DFT results

CsFeI₂Br (space group #12) was studied in SCAN+rVV10, where its largest local magnetic moment (spin contribution) equals 3.421 μB.

The point defect Sc_Ti in ZrTiSnS₆ (space group #156) (1 out of 4) was studied in r2SCAN+rVV10, where its largest local magnetic moment (spin contribution) equals 0.101 μB.

Within PBEsol, Cs₄KLiFe₂F₁₂ (space group #166) is found to have a largest local magnetic moment (spin contribution) of 4.005 μB.

Within PBEsol+U, La2ZnCrO6 (space group R-3) is found to have a largest local magnetic moment (spin contribution) of 2.209 μB.

a (11-20)-oriented CsCrTe₂ surface (space group #166) (6.2 Å thick) was studied in r2SCAN+rVV10, where its largest local magnetic moment (spin contribution) equals 3.598 μB.

The (010) surface of Ca2ScOsO6 (space group P21/c) (5.6 Å film) was studied in r2SCAN+D3(BJ)-ATM (remark: not the ground state), where its largest local magnetic moment (spin contribution) equals 1.379 μB.

Within PBEsol+U, uranium(IV) oxysulfide (UOS) (space group #129) is found to have a largest local magnetic moment (spin contribution) of 1.712 μB. Experimentally, it has an ordered moment of 2 μB (PbFCl type, for U).

Within r2SCAN, a (11-20)-oriented La₂NiTiO₆ surface (space group #148) (8.3 Å thick) (remark: not the ground state) is found to have a largest local magnetic moment (spin contribution) of 1.649 μB.

WMo2Cr (space group F-43m) was studied in mBJ (remark: doubtful), where its largest local magnetic moment (spin contribution) equals 0.028 μB.

Mg₃MnN₃ (space group #63) was studied in LDA, where its largest local magnetic moment (spin contribution) equals 1.629 μB.

a (11-20)-oriented Cr₂RhN surface (space group #160) (6.7 Å thick) was studied in r2SCAN (remark: doubtful), where its largest local magnetic moment (spin contribution) equals 2.977 μB.

The (110) surface of Rb2VF2Cl4 (space group C2/m) (22.4 Å film) was studied in HSEsol, where its largest local magnetic moment (spin contribution) equals 0.810 μB.